DFT results

optB88-vdW//rev-vdW-DF2 run on conversion of surface-bound HCHO to surface-bound HCO and one H adatom on Ru(0001) with acac preadsorbed at an areal density of 2.5 nm⁻², 1.59 nm² cell, acac: acetylacetonate (remark: the same calculation in rev-vdW-DF2 missed its lab check on clean surfaces' barriers) finished: activation energy from the adsorbed reactant = 0.49 eV